Computed values

Within r²SCAN, the (100) surface of LaO₉Ta₃ [C2/m, No. 12] (terminated by half a plane of O over 2 O and Ta) is found to have a theoretical E_gap at the surface of 2.86 eV.
Mg_{Y} in Al₃N₄Y [Cm, No. 8] was studied in r²SCAN with HSE06 band edges (remark: Its formation energy is below zero at every Fermi level, so either the crystal takes up this defect in bulk, or a competing phase that would limit it isn't listed), where its ZPL energy for electron capture by the 0 charge state equals 2.51 eV, its reorganization energy for electron capture by the q = 0 defect equals 0.67 eV, its mean phonon energy ħω for electron capture at q = 0 equals 67 meV, its Huang–Rhys factor S (lower bound, electron capture, q = 0) equals 9.9, its classical NMP barrier (e⁻ capture, initial charge state 0) equals 1.27 eV and its free-to-bound emission peak (radiative electron capture, initial q = 0) equals 1.84 eV.
The Al_{Zr}–Ta_{Hf} center in hafnium zirconate [Pc, No. 7] (compositionally ordered alloy) was studied in PBE0 (remark: some electrons of Al_Zr–Ta_Hf(-5) may be the host's own; Al_Zr–Ta_Hf(-5) may not be converged; some electrons of Ta_Hf(-4) may be the host's own), where its E_b (Al_{Zr}⁻¹ + Ta_{Hf}⁻⁴ → (Al_{Zr}–Ta_{Hf})⁻⁵, energy released on pairing) equals -0.23 eV.
Within r²SCAN, the (001) surface of BiCuF₂S [Cmcm, No. 63] (terminated by half a plane of Cu over F, from the bulk band edges) is found to have an EA of 4.6 eV.
The (001) surface of Ag₂O₁₁Te₄ [P-1, No. 2] (terminated by half a plane of Te over Ag) was studied in r²SCAN, where its outward displacement of the outermost Te atoms relative to the slab centre equals -0.14 Å.
The (10-1) surface of As₂BaGa₂ [P2₁/c, No. 14] (terminated by Ga over BaGaAs₂, from the bulk band edges) was studied in r²SCAN+rVV10, where its EA equals 2.5 eV.
Within r²SCAN+rVV10, the (010) surface of C₃H₁₂NNaO₈P₂ [P-1, No. 2] (terminated by O over H) is found to have a surface energy per unit area of 0.4 J m⁻².
Within r²SCAN with HSE06 band edges, P on Si's site in KNa2YSi6O15 [Imma] (site 8h at 0 0.15 0.72) is found to have a number of unpaired spins in charge state +1 of 0.00, a number of unpaired spins in charge state 0 of 1 and a number of unpaired spins in charge state -1 of 0.00.
The (10-10) surface of MnNb₄S₈ [P6₃/mmc, No. 194] (terminated by half a plane of Nb over 2 S) was studied in r²SCAN, where its sphere-integrated magnetisation of the outermost manganese atoms equals 3.93 Bohr magnetons.
The (001) surface of MnN₄Sr₃ [P1, No. 1] (terminated by half a plane of Sr over Sr and Sr) was studied in r²SCAN, where its E_vac − E_F equals 2.8 eV.
Hg on Cs's site in CsLiHgTe2 [I-4m2] (in the growth that favours it most) was studied in r²SCAN+rVV10 with HSE06 band edges (remark: further charges may be stable), where its formation energy (charge +1, Fermi level at VBM) equals 0.67 eV and its formation energy (charge -1, Fermi level at VBM) equals 1.34 eV.
Within HSE06, Ga on Si's site next to interstitial F in zinc-blende SiGe [F-43m] (an ordered alloy) (remark: Ga_Si–F_i can rearrange into a lower defect; shallow levels aren't counted) is found to have a most negative stable charge state of -2 e.
Within r²SCAN, the C_{O}–Nb_{Zr} center in monoclinic zirconium(IV) oxide (remark: the host may rearrange around C_O–Nb_Zr(+5); C_O–Nb_Zr(+5) may not be converged) is found to have a metastable E(+6/+5) - E_VBM of 0.81 eV and a metastable E(+5/+4) - E_VBM of 1.61 eV.
When Sb2Se3 (Pnma) is measured, the electron affinity is 4.15 eV. Within r²SCAN+rVV10, the (10-1) surface of diantimony triselenide [P2₁/m, No. 11] (terminated by Se over SbSe₂, from the bulk band edges) is found to have an EA of 4.4 eV.
Within HSE06, the Ge_{In}–Hᵢ center in bixbyite diindium trioxide is found to have an E_b (Ge_{In}⁺¹ + Hᵢ⁺¹ → (Ge_{In}–Hᵢ)⁺², energy released on pairing) of -0.14 eV.
Within HSE06, the (010) surface of FLa₃N₄Si [Pnma, No. 62] (terminated by La over N, from the bulk band edges) is found to have an EA of -0.3 eV.
Within r²SCAN, neutral Vac_{B} in dimagnesium diborate [P-1, No. 2] (2i, frac. coords. 0.16 0.12 0.83, μ_B at the B-rich limit) is found to have a formation energy of 9.3 eV.
Interstitial Hf in HfS2 [P63/mmc] (in the growth that favours it most) was studied in r²SCAN+rVV10 with HSE06 band edges (remark: further charges may be stable), where its ΔH_f (E_F = E_VBM + E_g/2) equals -2.96 eV.
Within HSE06, sodium tetrahydroxoborate [P2₁/c, No. 14] is found to have a theoretical single-layer band gap of 6.39 eV.
Vac_{Mg} in BeMgP₄Sn₂ [I-4, No. 82] was studied in DD-RSH-CAM (remark: further charges may be stable), where its E(+2/+1) - E_VBM equals 0.53 eV, its E_CBM - E(+2/+1) equals 1.45 eV, its E(+1/0) - E_VBM equals 0.84 eV, its donor ionization energy (+1/0) equals 1.14 eV, its E(0/-2) - E_VBM equals 1.17 eV and its E_CBM - E(0/-2) equals 0.81 eV.
Within r²SCAN, the Mg_{Hf}–Mg_{Hf} center in monoclinic hafnium(IV) oxide [P2₁/c, No. 14] (remark: the host may rearrange around Mg_Hf–Mg_Hf(-1)) is found to have an E_b (Mg_{Hf}⁻¹ + Mg_{Hf}⁰ → (Mg_{Hf}–Mg_{Hf})⁻¹, energy released on pairing) of 1.08 eV.
C on S's site next to O on S's site in 2H-WS2 [P63/mmc] was studied in r²SCAN (remark: C_S–O_S(0) has its parts in two layers), where its E_b (C_{S}⁰ + O_{S}⁰ → (C_{S}–O_{S})⁰, energy released on pairing) equals 0.00 eV.
The (011) surface of B₆CLi [Amm2, No. 38] (terminated by B over 2 B and Li, from the bulk band edges) was studied in HSE06, where its EA equals 4.0 eV.
The (011) surface of O₈P₂Rb₂V [P2₁2₁2₁, No. 19] (terminated by O (out of 3 O) over 2 O (out of 3 O) and RbO, from the bulk band edges) was studied in HSE06, where its ionization potential equals 6.9 eV.